First-principles data

Within r2SCAN+U, Cu<sub>2</sub>NiMn<sub>3</sub>O<sub>8</sub> (No. 12) is found to have a formation enthalpy of -1.46 eV/atom.

Within r2SCANh, ZnAl31As31Po (R3m) is found to have a formation enthalpy of -0.64 eV/atom.

Within DFT (r2SCAN), Ti<sub>6</sub>N<sub>7</sub> (No. 164) is found to have a formation enthalpy of -1.68 eV/atom.

Ni<sub>3</sub>Ru<sub>3</sub>Al<sub>4</sub>Te<sub>2</sub> (No. 115) was studied in hybrid DFT (HSE06), where its formation enthalpy equals -0.59 eV/atom.

Experiment gives Ba2SrUO6 (perovskite type) a formation enthalpy of -3257.3 kJ/mol, or -3.376 eV/atom (298.15 K, solution calorimetry). Ba<sub>2</sub>SrUO<sub>6</sub> (No. 225) was studied in hybrid DFT (HSE06), where its formation enthalpy equals -3.14 eV/atom.

Within r2SCAN+D4, H<sub>4</sub>Si<sub>3</sub>O<sub>4</sub> (No. 4) is found to have a formation enthalpy of -1.63 eV/atom.

Within r2SCAN+rVV10, ordered Mg<sub>0.75</sub>Hg<sub>0.25</sub>Te (No. 121) is found to have a formation enthalpy of -0.80 eV/atom.

Within DFT (r2SCAN), Ti2V5W5Cd6 (P4mm) is found to have a formation enthalpy of -0.04 eV/atom.

Within r2SCAN+U, schafarzikite-type NiSb<sub>2</sub>O<sub>4</sub> is found to have a formation enthalpy of -1.45 eV/atom.

Within DFT (r2SCAN), ScNi<sub>3</sub> (No. 166) is found to have a formation enthalpy of -0.40 eV/atom.

Within DFT (r2SCAN), Ni<sub>3</sub>CuAlSi<sub>3</sub> (No. 146) is found to have a formation enthalpy of -0.30 eV/atom.

Within DFT (r2SCAN), YRh<sub>3</sub>Sn<sub>2</sub> (No. 191) is found to have a formation enthalpy of -0.64 eV/atom.